{"compound": "trigonal PdFeRe", "space_group": "P3m1, no. 156", "method": "r2SCAN", "remark": "not the ground state; doubtful; without LO-TO splitting", "highest zone-center phonon [cm⁻¹]": 304}